| crystal | space group | system | theory | d_min(Pt–Si) at peak stress (neighbor pairs of the unstrained lattice) [Å] | maximum Pt–Si bond length at peak stress (bonds as defined in the unstrained crystal) [Å] | smallest platinum–platinum separation at maximum stress between atoms that were neighbours at zero strain [Å] | length of the longest original Pt–Pt bond at the stress maximum [Å] |
|---|---|---|---|---|---|---|---|
| Pt2Si | I4/mmm | in tension along [100], other stresses relaxed | r2SCAN meta-GGA | 2.4 | 2.59 | 2.85 | 3.01 |